Simulation summary

According to BEEF-vdW, orthorhombic YPd2Cu (Fmmm, no. 69) has an electronic DOS in a window of about ±0.4 eV centered on the Fermi energy of 0.308 states/eV per atom.
At the BEEF-vdW level, the Ga_Ge defect (5-fold site) in orthorhombic Ca2Ir4ZnGe3 (C222, no. 21) (on 1 of 9 sublattice sites) shows an electronic DOS in a window of about ±0.4 eV centered on the Fermi energy of 0.364 states/eV per atom.
At the GGA-PBEsol level, the Sc_Rh⁰ defect in trigonal Sc3Rh2PdGa3 (P31m, no. 157) (simulation box of 27 atoms) shows an electronic DOS in a window of about ±0.4 eV centered on the Fermi energy of 0.645 states/eV per atom.
At the MS-B86bl level, Cu substituting for Ni (site 5 of 5) in Fe3Co2Ni5 (P3m1) (5% Cu) shows an electronic DOS in a window of about ±0.4 eV centered on the Fermi energy of 0.949 states/eV per atom, a spin polarization near the Fermi level of -61.22 %, a total spin moment per cell of 57.96 μ_B and a largest local spin magnetic moment μ_spin of 2.629 μ_B.
According to HSE, the C_N defect (site 4 of 4) in trigonal Mo7RuN8 (P3m1, no. 156) (on 1 of 16 sublattice sites) has an electronic DOS in a window of about ±0.4 eV centered on the Fermi energy of 0.288 states/eV per atom.
At the r²SCAN level, the Co_Ir⁰ defect (next to 2 Co and 10 Ir) in orthorhombic Ir3Co (Pmmm, no. 47) (simulation box of 32 atoms) shows an electronic DOS in a window of about ±0.4 eV centered on the Fermi energy of 0.986 states/eV per atom, a spin polarization near the Fermi level of -12.37 %, a total spin moment per cell of 18.57 μ_B and a largest local spin magnetic moment μ_spin of 1.994 μ_B.
According to HSE, orthorhombic ScTeS (Cmcm, no. 63) has an electronic DOS in a window of about ±0.4 eV centered on the Fermi energy of 0.192 states/eV per atom.
According to r²SCAN, cubic Ca3GaO (Pm-3m, no. 221) has an electronic DOS in a window of about ±0.4 eV centered on the Fermi energy of 0.517 states/eV per atom.
According to GGA-PBEsol, trigonal Zr2NbCN2 (P-3m1, no. 164) has an electronic DOS in a window of about ±0.4 eV centered on the Fermi energy of 0.318 states/eV per atom.
According to LDA, the v_In⁰ defect in cubic YScZnIn (F-43m, no. 216) (simulation box of 32 atoms) has an electronic DOS in a window of about ±0.4 eV centered on the Fermi energy of 0.880 states/eV per atom.
According to TASK, Sr3Fe2SnO9 (P-3) has an electronic DOS in a window of about ±0.4 eV centered on the Fermi energy of 0.139 states/eV per atom, a spin polarization near the Fermi level of 42.52 % and a largest local spin magnetic moment μ_spin of 3.631 μ_B.
According to optPBE-vdW, Ru substituting for Fe (next to 4 B, 5 Co, 3 Fe and 3 Ni) in Fe3Co4NiB4 (Cm) (1 in 9) has an electronic DOS in a window of about ±0.4 eV centered on the Fermi energy of 0.924 states/eV per atom, a spin polarization near the Fermi level of -42.17 %, a total spin moment per cell of 29.15 μ_B and a largest local spin magnetic moment μ_spin of 2.134 μ_B.
According to mBEEF, Pb substituting for Ag in Mg13Ag2 (P-1) (1 in 6) (remark: doubtful) has an electronic DOS in a window of about ±0.4 eV centered on the Fermi energy of 0.344 states/eV per atom.
According to r2SCAN+D3(BJ)+SOC, La substituting for Sc in Sc3O (R-3c) (1 in 24) has an electronic DOS in a window of about ±0.4 eV centered on the Fermi energy of 1.000 states/eV per atom.
According to GGA-PBEsol, the P_N defect (site 2 of 3) in hexagonal Nb6CN5 (P-6m2, no. 187) (on 1 of 20 sublattice sites) has an electronic DOS in a window of about ±0.4 eV centered on the Fermi energy of 0.298 states/eV per atom.
At the GGA-PBEsol level, the F_i⁰ defect in trigonal Cs2TcF6 (P-3m1, no. 164) (simulation box of 27 atoms) shows an electronic DOS in a window of about ±0.4 eV centered on the Fermi energy of 0.797 states/eV per atom.
At the optB86b-vdW level, Ge substituting for Ga in Ti6Ga2P (P-62m) (1 in 6) shows an electronic DOS in a window of about ±0.4 eV centered on the Fermi energy of 0.913 states/eV per atom.
At the GGA-PBEsol level, the F_O defect (3-fold site) in orthorhombic SrCu2O3 (Cmmm, no. 65) (8.33% F doping) shows an electronic DOS in a window of about ±0.4 eV centered on the Fermi energy of 0.306 states/eV per atom.
At the GFN1-xTB (tight binding) level, a neutral S vacancy (site 2 of 5) in NbW3S5Se3 (P3m1) (36-atom cell) shows an electronic DOS in a window of about ±0.4 eV centered on the Fermi energy of 0.287 states/eV per atom.
According to GGA-PBEsol, the Pb_Pt defect (11-fold site) in trigonal Pt2Si (P31m, no. 157) (on 1 of 18 sublattice sites) has an electronic DOS in a window of about ±0.4 eV centered on the Fermi energy of 0.210 states/eV per atom.
At the HSE03 level, tetragonal MgCuIn4 (I4/mcm, no. 140) shows an electronic DOS in a window of about ±0.4 eV centered on the Fermi energy of 0.277 states/eV per atom.
At the HSE level, a neutral Rh-on-Nb antisite (8-fold site) in Nb6WRh (I4/mmm) (32-atom cell) shows an electronic DOS in a window of about ±0.4 eV centered on the Fermi energy of 0.581 states/eV per atom.
According to r²SCAN, tetragonal Sr4CaB3PN5 (P4/mmm, no. 123) (small pair separation) has an electronic DOS in a window of about ±0.4 eV centered on the Fermi energy of 0.272 states/eV per atom.
At the HSE level, the v_Sn⁰ defect in tetragonal ordered BaAg2Sn0.5Ge1.5 (P-4m2, no. 115) (simulation box of 40 atoms) shows an electronic DOS in a window of about ±0.4 eV centered on the Fermi energy of 0.440 states/eV per atom.